Simulation summary

Within PET-OMAD-S (machine-learned potential), Sc4PSe3 (space group Pm-3m, #221) ((111) biaxial strain, ε = +2%) is found to have a min. optical phonon freq. at Γ (imag. as negative) of 80.38 1/cm.
SiSn (space group P63mc, #186) ((0001) biaxial strain, ε = -2%) was studied in GGA-PBEsol, where its min. optical phonon freq. at Γ (imag. as negative) equals 28.14 1/cm.
Ru3CuNi2Pt2 (space group Fmmm, #69) ((001) biaxial strain, ε = +1%) was studied in r²SCAN, where its min. optical phonon freq. at Γ (imag. as negative) equals 62.24 1/cm.
Within r²SCAN, epsilon-FeSi (space group P213, #198) is found to have a min. optical phonon freq. at Γ (imag. as negative) of 232.7 1/cm.
Ba2IrZnN (space group P4/mmm) (+2% uniaxial strain along [110], other dimensions held) was studied in HSE, where its min. optical phonon freq. at Γ (imag. as negative) equals 31.13 1/cm.
CuGeAsSe (space group R3m, #160) was studied in SevenNet-l3i5 (machine-learned potential), where its min. optical phonon freq. at Γ (imag. as negative) equals 47.58 1/cm.
Within PET-OMat-S (machine-learned potential), AuTa (space group Pmma, #51) is found to have a min. optical phonon freq. at Γ (imag. as negative) of 45.01 1/cm.
Within rVV10, AlInO2 (space group Cm, #8) is found to have a min. optical phonon freq. at Γ (imag. as negative) of 45.29 1/cm.
Within r²SCAN, Y6Pd2LiAg3 (space group I4mm) is found to have a min. optical phonon freq. at Γ (imag. as negative) of 42.00 1/cm.
GaS (space group R-3m) (+1.5% shear strain between [11-20] and [0001]) was studied in r²SCAN+D3(BJ), where its min. optical phonon freq. at Γ (imag. as negative) equals 75.57 1/cm.
Within PET-OMat-S (machine-learned potential), Cd2Mg2KSb3 (space group R-3m, #166) is found to have a min. optical phonon freq. at Γ (imag. as negative) of 31.16 1/cm.
Sn3GeS2Se6 (space group P3m1, #156) ((0001) biaxial strain, ε = -1.6%) was studied in r²SCAN+D3(BJ), where its min. optical phonon freq. at Γ (imag. as negative) equals 15.33 1/cm.
CsHS3 (space group P21, #4) was studied in PET-OMat-S (machine-learned potential), where its min. optical phonon freq. at Γ (imag. as negative) equals 18.05 1/cm.
Within rVV10, VCu2S4 (space group P-42m, #111) (under biaxial strain of +2.4% in the (001) plane, other dimensions fixed) is found to have a min. optical phonon freq. at Γ (imag. as negative) of 76.20 1/cm.
Within EAM (force field), AlPt4Ti (space group Cmmm, #65) (remark: doubtful: it relaxed to a cell whose proportions differ from the given one's by over 8%) is found to have a min. optical phonon freq. at Γ (imag. as negative) of 80.14 1/cm.
CrNiF6 (space group R-3, #148) (in the unit cell of NiMoF6) was studied in r²SCAN, where its min. optical phonon freq. at Γ (imag. as negative) equals 109.7 1/cm.
Within r²SCAN, KPN2 (space group Fd-3m, #227) is found to have a min. optical phonon freq. at Γ (imag. as negative) of -222.2 1/cm.
Pd3In (space group Pm-3m) (-1% uniaxial strain along [001]) was studied in PET-OMAD-S (machine-learned potential), where its min. optical phonon freq. at Γ (imag. as negative) equals 118.2 1/cm.
Ga2InBN4 (space group R3m, #160) was studied in r²SCAN, where its min. optical phonon freq. at Γ (imag. as negative) equals 41.31 1/cm.
Within PET-MAD-S 1.6 (machine-learned potential), BiSnCuTe (space group R3m, #160) is found to have a min. optical phonon freq. at Γ (imag. as negative) of 27.76 1/cm.
Within HSE, Au3Ti2Mg (space group P4/mmm, #123) is found to have a min. optical phonon freq. at Γ (imag. as negative) of 57.90 1/cm.
Sn2NbTiAs2 (space group P4mm, #99) was studied in HISS, where its min. optical phonon freq. at Γ (imag. as negative) equals 48.67 1/cm.
Within HSE, SnIrCa (space group P4/nmm, #129) (under biaxial strain of +3% in the (001) plane, other dimensions fixed) is found to have a min. optical phonon freq. at Γ (imag. as negative) of 85.23 1/cm.
Within GGA-PBEsol, HP-Bi2O3 ((0001) biaxial strain, ε = +1.6%) is found to have a min. optical phonon freq. at Γ (imag. as negative) of 36.95 1/cm, an average high-frequency dielectric constant of 7.448, an orientationally averaged refractive index in the long-wavelength limit of 2.729 and an optical birefringence (extraordinary minus ordinary) of 0.033. Measurements on unstrained Bi2O3 (P21/c) find a refractive index of 2.45 (at 589 nm).
Within GGA-PBEsol, CaSr2BaTe4 (space group P2/m, #10) is found to have a min. optical phonon freq. at Γ (imag. as negative) of 45.38 1/cm, an average high-frequency dielectric constant of 6.426, a lattice thermal conductivity (κxx + κyy + κzz)/3 at 300 K of 4.138 W/m·K, a direction-averaged lattice contribution to the thermal conductivity at 300 K with every element isotopically pure of 4.193 W/m·K and an orientationally averaged refractive index in the long-wavelength limit of 2.535.
Within GGA-PBEsol, Cu2InGaS4 (space group I-4) (+0.75% uniaxial strain along [110]) is found to have a min. optical phonon freq. at Γ (imag. as negative) of 75.61 1/cm.
SnCd3SeTe3 (space group P4/mmm, #123) was studied in PET-OMAD-S (machine-learned potential), where its min. optical phonon freq. at Γ (imag. as negative) equals -36.81 1/cm.
LiLa2AuO2Se2 (space group P-4m2) was studied in r²SCAN, where its min. optical phonon freq. at Γ (imag. as negative) equals 19.15 1/cm, its average high-frequency dielectric constant equals 6.831 and its orientationally averaged refractive index in the long-wavelength limit equals 2.614.
Within GAM, In3Al2PSb4 (space group R3m) (+3% biaxial strain in the (0001) plane) is found to have a min. optical phonon freq. at Γ (imag. as negative) of 25.82 1/cm.
SnMg4S5 (space group Immm, #71) was studied in r²SCAN, where its min. optical phonon freq. at Γ (imag. as negative) equals 73.71 1/cm.
Within HSE, HfPtPdCu (space group I-4m2) is found to have a min. optical phonon freq. at Γ (imag. as negative) of 123.2 1/cm.
SnZnAgRu (space group F-43m, #216) (in the unit cell of RuRhZnSn) was studied in HSEsol (remark: doubtful: differences from other cells or methods may come from unequal k-meshes, smearings or other settings), where its min. optical phonon freq. at Γ (imag. as negative) equals 152.3 1/cm.